First-principles data

We ran PBEsol on r2SCAN geometries on B-site Zn at the (111) ISF in BN (F-43m) (in the q = -1 charge state) (remark: not checked against measurements) and found that its segregation energy (on the site nearest the fault plane, negative if bound, from the side of the polar fault on which the guest's energy is lower) is -0.247 eV.
When the reaction O-H* + Hf(NEtMe)4 → O-Hf(NEtMe)3* + HNEtMe (Hf(NEtMe)4 = tetrakis(ethylmethylamido)hafnium) on w-CoO(0001) with a bridging OH density of 5.7 × 10¹⁴ cm⁻² (Co native oxide model) (1.40 nm² periodic slab model) is calculated with r2SCAN+rVV10, the length of the new Hf-O bond in the product is 1.93 Å.
We ran harmonic transition-state theory on rev-vdW-DF2 on the dissociation of adsorbed NO into adsorbed N and O on Cu(111) (remark: this method missed its lab check on barriers) and found that its log10 of the forward rate constant in s⁻¹ (200 °C) is -3.8, its log10 of the forward rate constant in s⁻¹ (300 °C) is -1.0, its log10 of the forward rate constant in s⁻¹ (400 °C) is 1.0 and its log10 of the backward rate constant in s⁻¹ (300 °C, per site at unit coverages) is -1.5.
When interstitial F next to interstitial H in alpha-quartz SiO2 (P3221) (charge +1, spin 1/2, about C1 symmetry, nucleus: Si with 4 O at 1.59 to 1.69 Å, 1.69 Å from the atom with the most spin) is calculated with HSE06 (remark: HSE06, which gave the structure, may spread the hole too far; the isotropic part lacks core polarization), the principal ²⁹Si hyperfine value (smallest in size) is 22.1 MHz, the principal ²⁹Si hyperfine value (middle in size) is 24.0 MHz and the principal ²⁹Si hyperfine value (largest in size) is 24.9 MHz.
When a H interstitial (H<sub>i</sub>) in GaInZnO<sub>4</sub> (R3m) (ordered structure, +1 charge state) is calculated with HSE06 (remark: its small supercell probably lowers the symmetry), the distance from H to O (the nearest O) is 0.97 Å, the distance from H to O (the 2nd to 3rd nearest O) is 2.19 Å, the distance from H to Zn (the 2 nearest Zn) is 2.20 Å, the distance from H to Zn (the 3rd nearest Zn) is 2.24 Å, the distance from H to O (the 4th nearest O) is 2.28 Å and the distance from H to In (the nearest In) is 2.39 Å.
We ran PBEsol at r2SCAN's lattice on a Be dopant on an Al site (BeAl) in alpha-Al<sub>2</sub>O<sub>3</sub> (R-3c) (charge +1, C1 but nearly C3 symmetry, local vibrational mode: the 2nd highest of 2) (remark: its lab check passed, but had no case like this; may lie within the host's longitudinal optical band) and found that its harmonic wavenumber is 892 cm-1.
We ran B2GP-PLYP-D3(BJ)//ωB97X-D3(BJ) on the gas-phase dissociative electron attachment e⁻ + Rh(allyl)3 → Rh(allyl)2 + allyl⁻ (remark: not checked against measurements) and found that its thermochemical threshold energy at 0 K is 2.00 eV.
We ran r2SCAN+rVV10 on the reaction Si-O + H2 → Si-H + H-O of one molecule with one Si-O bond in amorphous carbon-doped silicon oxide (SiCOH) with a methyl/Si molar ratio of one third (represented by Si<sub>30</sub>C<sub>10</sub>O<sub>55</sub>H<sub>30</sub>) (post-reaction structure for one scissile bond (1.62 Å, chosen for a low TS), attacked Si center bound to 4 O, leaving-group O to 2 Si at 122° to the scissile bond) (remark: the glass is a bond-switching model) and found that its Bader charge of the attacked Si is 3.11 e, its Bader charge of the leaving O is -1.47 e, its Bader charge of the molecule's attacking H is -0.65 e and its Bader charge of the transferred H is 0.65 e.
We ran ωB97M-V/SMD//B3LYP-D4 with 12 explicit outer waters on the binding of neutral C<sub>2</sub>H<sub>6</sub>O<sub>2</sub> to [Ti(OH)<sub>4</sub>(H<sub>2</sub>O)<sub>2</sub>] in water yielding [Ti(C<sub>2</sub>H<sub>5</sub>O<sub>2</sub>)(OH)<sub>3</sub>] and 3 H<sub>2</sub>O (ligand, in any protonation state: ethylene glycol) (remark: not checked against measurements, and ωB97M-V/SMD's mean absolute error on binding constants is 1.8 log units) and found that its log10 of the equilibrium constant at 25 °C is 2.8 and its standard Gibbs energy of reaction at 25 °C is -15.8 kJ/mol.
We ran r2SCAN+rVV10 on the reaction SiH2(g) → SiH2* (addition to dangling bonds; the Si atom bridges the two sites) at the two atoms of one dimer (bare Si and bare Si) on unpassivated, adsorbate-free Si(001) surface, 2×1 (2.36 nm² simulation cell) (remark: not checked against measurements; a structure isn't fully relaxed) and found that its reaction energy (from the separated reactants to the product) is -3.72 eV.
When SiMe3(NMe2) adsorbed on a free sheet of graphene (coverage 0.77 per nm², intact) is calculated with r2SCAN+rVV10, the net Bader charge on the adsorbate is 0.00 e and the work function change on adsorption is -0.08 eV.
We ran RPBE//rev-vdW-DF2 on the reaction Ir(EtCp)(cod)* → Ir(EtCp)* + cod* on Ir(111) precovered with 5.0 O per nm² (1.61 nm² cell, cod: 1,5-cyclooctadiene) (remark: the barrier may be too high, as the path starts above the reactants' lowest state; DFT didn't follow the whole path; the clean surface's value is doubtful) and found that its energy of the transition state less that on the clean surface, both relative to the gas is 0.02 eV.
When an In atom (bonded to 6 O at 2.11 to 2.32 Å) in amorphous In-Ga-Zn oxide (In:Ga:Zn = 4:1:1) (defect-free, quenched sample 3) is calculated with LAK on r2SCAN geometries (remark: such values missed their lab check, which had only other elements; a learned potential made the glass), the quadrupole coupling C_Q of ¹¹⁵In is -213 MHz.
When an O atom (of a hydroxyl; neighbours Ga at 1.96 Å (which has 3 O), Zn at 1.99 Å (4 O), In at 2.30 Å (5 O); H at 1.035 Å; 1.04 Å from the defect) at an O vacancy holding two H (charge +2; as one H on metal and a hydroxyl; the missing O was bonded to 2 In and 2 Ga; nearest metals Ga at 1.8 Å, Ga at 2.2 Å, In at 2.4 Å, In at 2.5 Å and Zn at 3.5 Å) in amorphous indium gallium zinc oxide with an atomic ratio of In:Ga:Zn = 4:2:3 is calculated with r²SCAN (remark: such values missed their lab check; a learned potential made the glass), the quadrupole coupling C_Q of ¹⁷O is -2.47 MHz and the field-gradient asymmetry η is 0.27.
When reacted H2O (split into OH (on Mo) and H (on Mo)) on bare Mo(110) surface (0.89 nm⁻² coverage) is calculated with r2SCAN on r2SCAN+rVV10 geometries (remark: other products may be lower), the work function with the adsorbate is 4.23 eV.
We ran B3LYP-D4/C-PCM with no outer waters on the uncharged aqueous species [Cu(C<sub>3</sub>H<sub>6</sub>NO<sub>3</sub>)(H<sub>2</sub>O)<sub>2</sub>] (distorted seesaw, singlet, ligand bound by 1 alcohol OH and 1 amine N, protonated at coordinated alcohol O; ligand, in any protonation state: L-serinate) (remark: a structure keeps a stray imaginary mode) and found that its O-H bond length of the most positive H is 0.971 Å, its zero-point energy is 397.7 kJ/mol and its coordination number of Cu is 4.
We ran PBEsol ΔSCF on r2SCAN+rVV10 geometries on an O atom (bonded to C and Si, and to Ru of the surface) of intact adsorbed Si(OEt)4 on pristine RuAl(110) (1.00 nm⁻² coverage) (remark: its lab check passed, but had no case like this; at best metastable, as a reacted form is lower) and found that its core-level O 1s binding energy (from the Fermi level, calibrated to one measured line) is 532.07 eV.
We ran r2SCAN ΔSCF on r2SCAN+rVV10 geometries on an O atom (bonded to C and Si, and to Hf of the surface) of intact adsorbed SiMe3(OMe) on a-HfO<sub>2</sub> (6.7 OH/nm²) (0.84 nm⁻² coverage) (remark: not checked against measurements; one small patch, and a learned potential made the glass) and found that its core-level O 1s binding-energy shift (relative to O bonded to C and Si in gaseous SiMe3(OMe)) is -0.23 eV, its initial-state part of the O 1s shift (relative to O bonded to C and Si in gaseous SiMe3(OMe)) is 1.21 eV and its final-state (screening) part of the O 1s shift (relative to O bonded to C and Si in gaseous SiMe3(OMe)) is -1.44 eV.
We ran transition-state theory on optB88-vdW//r2SCAN+rVV10 on the reaction Hf(MeCp)2Me(OMe) → Hf(MeCp)2(OMe)* + Me* (Hf(MeCp)2Me(OMe) = methoxo(methyl)bis(methylcyclopentadienyl)hafnium) at a full inhibitor layer of acetylacetone (enol) (bound by Hacac → C5H7O2* + ½ H2; 2.5 per nm²) on pristine Ru(0001) (1.57 nm² surface unit cell, gas-phase pressure of 10 Pa) (remark: not checked against measurements; from a constrained structure, not a true saddle; with estimated vibrations) and found that its log10 of the rate constant of the reaction from the adsorbed state in s⁻¹ (250 °C) is 0.5.
When a Sb dopant on an In site (SbIn) in w-InN (direction-averaged, q = +2, n<sub>def</sub> = 1e20 cm⁻³, carrier-phonon scattering not included) is calculated with r2SCAN + T-matrix and Boltzmann transport (remark: this method missed its lab check on dopants that give free carriers; the defect's scattering is probably a little low), the lattice thermal conductivity at 300 K (with only the defect's force-constant change) is 77.8 W/(m K).
We ran optB88-vdW//rev-vdW-DF2 on RhCl(PF3)2* dissociation into RhCl(PF3)* and PF3* on Rh(111) (remark: this method puts whole depositions too far uphill) and found that its reaction energy (each species adsorbed separately) is -0.37 eV.
When an O atom (bonded to 1 In and 3 Zn; 3.42 Å from the defect) at an O vacancy (charge +2; the missing O was bonded to 1 In and 3 Zn; nearest metals Zn at 1.7 Å, In at 2.0 Å, Zn at 2.6 Å, Zn at 3.1 Å and Zn at 3.2 Å) in a-InZnO (In:Zn = 1:3) is calculated with r²SCAN (remark: such values missed their lab check; a learned potential made the glass), the quadrupole coupling C_Q of ¹⁷O is 2.39 MHz and the field-gradient asymmetry η is 0.66.
We ran HSE06 on r2SCAN geometries on a Zn atom (bonded to 4 O; 3.77 Å from the defect) at an O vacancy (charge +2; the missing O was bonded to 1 Ga and 2 Zn; nearest metals Zn at 1.9 Å, Zn at 2.1 Å, Ga at 2.6 Å, Ga at 3.1 Å and Zn at 3.2 Å) in amorphous In-Ga-Zn oxide (In:Ga:Zn = 1:1:2) (remark: such values missed their lab check; a learned potential made the glass) and found that its quadrupole coupling C_Q of ⁶⁷Zn is 28.2 MHz.
When Ni migration by the vacancy mechanism in TiAlN2 (I41/amd) (an ordered alloy, on N's site, paired with a vacancy of N) is calculated with optB86b-vdW on r2SCAN geometries (remark: the same calculation in r2SCAN missed its lab check), the activation energy of diffusion at a fixed vacancy concentration is 2.60 eV.